Within LDA, BaCuSn2Ge in I4mm (remark: doubtful: it includes the strain energy of another functional's geometry) is found to have a ΔE_mix vs. I4mm BaCuSn₃ and I4mm BaCuGe₃ of 7.814 meV/atom.